Calculated properties

In3PAsSb, slab cut parallel to the (100) plane, ~9 Å slab cut parallel to the {100} planes of the tetragonal parent structure | SCAN | electron affinity χ 4.15 eV
ScSnSe2I in I-4m2, (100) surface, 9.0 Å film | HSE06 | electron affinity χ 4.08 eV
Sc3C2F in P-3m1, (11-20) surface plane, slab thickness = 6.6 Å | rSCAN | electron affinity χ 2.46 eV
AlBN2 in R3m, (11-20) surface plane, slab thickness = 5.7 Å | PBEsol | electron affinity χ 2.71 eV
6H-ZnS, (10-10) surface plane, slab thickness = 4.3 Å | PBEsol | electron affinity χ 4.06 eV [expt.: ZnS (phase not stated): electron affinity 3.8 eV]
4H-SnSe2, isolated sheet, N = 3 layers | r2SCAN+D3(BJ) (remark: doubtful) | electron affinity χ 5.42 eV [expt.: SnSe2 (P-3m1): electron affinity 5.18 eV (n-type)]
ordered Mo0.5W0.5S2, isolated sheet | PBEsol | electron affinity χ 4.06 eV
GaAlO3 in R-3, (0001) surface, 13.3 Å film | PBEsol | electron affinity χ 2.90 eV
LiSiNO in Pca21, (100) surface plane, slab thickness = 10.4 Å | rev-vdW-DF2 | electron affinity χ 2.67 eV
YNbO4 in Imm2, (010) surface plane, slab thickness = 6.6 Å | r²SCAN | electron affinity χ 2.31 eV
ordered In0.5Al0.5P0.5As0.5 in R3m, (11-20) surface plane, slab thickness = 6.2 Å | PBEsol | electron affinity χ 4.81 eV
SiPb in P63mc, (11-20) surface plane, slab thickness = 8.8 Å | PBE+D3(BJ) | electron affinity χ 4.15 eV
InGaO3 in R-3, (0001) surface plane, slab thickness = 9.4 Å | PBEsol | electron affinity χ 4.51 eV
AlN in Fm-3m, (110) surface, 17.2 Å film | PBE+D4 | electron affinity χ 3.27 eV [expt.: AlN (wurtzite, P63mc): electron affinity 1.9 eV (298 K)]
chalcopyrite AgGaSe2, (110) surface plane, slab thickness = 6.3 Å | PBE | electron affinity χ 4.30 eV
Ga2AlN3 in P3m1, (11-20) surface, 6.3 Å film | PBEsol | electron affinity χ 3.94 eV